Computed values

We ran RPBE//rev-vdW-DF2 on the dissociation of adsorbed CH₃CH₂OH into CH₂CH₂OH* and H* on Ir(111) bearing 1.9 hexafluoroacetylacetonate per nm² (1.61 nm² cell, hfac: hexafluoroacetylacetonate) (remark: the clean surface's cell may differ in width) and found that its change in transition-state energy from the clean surface, with both energies relative to the gas is 0.37 eV.

We ran rev-vdW-DF2 on splitting of Al(CH₃)₃* into Al(CH₃)₂* + CH₃* on the mixed aluminum/ruthenium-terminated RuAl(110) surface (remark: this method puts whole depositions too far uphill) and found that its energy change of the surface reaction, each species adsorbed on its own is -0.37 eV.

We ran PBEsol on r2SCAN geometries on a single interstitial Co atom in a-ZrSiO₄ (q = +2, cell-to-cell mean) (remark: not checked against measurements; a learned potential made the glass) and found that its barrier to diffuse 10 Å from its lowest-energy site is 1.62 eV.

We ran r2SCAN+rVV10 on wurtzite ZnS containing 33.3 at.% cadmium relative to total cations (cell and ions relaxed to zero stress, single Zn₃₂Cd₁₆S₄₈ SQS cell) (remark: not checked against measurements) and found that its √(C33^D/ρ) is 5.42 km/s.

We ran B3LYP-D4/C-PCM on aqueous HfF3-NHHf(OH)3 (before any attack on the bond shown by the dash) and found that its distance between the central Hf and the leaving N is 2.016 angstrom.

When the complex formed by hafnium-site magnesium and hafnium-site tantalum (Mg_Hf–Ta_Hf) in ordered Hf₀.₅Zr₀.₅O₂ (Pc, #7) (polar orthorhombic phase, Hf and Zr in alternate (001) planes, charge -2, spin 1/2, about C1 symmetry, nucleus: Mg with 6 O at 2.07 to 2.30 Å, part of the defect, 3.59 Å from the atom with the most spin) is calculated with PBEsol on HSE06 geometries, the ∫(ρ↑ − ρ↓) dV over the atom's Voronoi cell is 0.000 electrons.

When the band of the rock of CH2 bonded to C and three Ru (one mode per cell) at the reacting site before the step Et* + H* → C2H6 (earlier: C2H6 dissociates at a bond to H) on Ru(0001) (clean) (in-plane cell area of 1.0 nm²) is calculated with rev-vdW-DF2 (remark: not checked against measurements), the IR intensity per cell with the field normal to the surface is 0.0 km/mol.

When the complex formed by aluminum-site scandium and a nitrogen vacancy (Sc_Al–V_N) in wurtzite AlN (P6₃mc, #186) (charge state -1, S = 1, approximately Cs symmetry) is calculated with DD-PBE0 on HSE06 geometries, the integrated spin density summed over all Al sites is 0.92 electrons, the integrated spin density summed over all N sites is 0.42 electrons and the integrated spin density summed over all Sc sites is 0.66 electrons.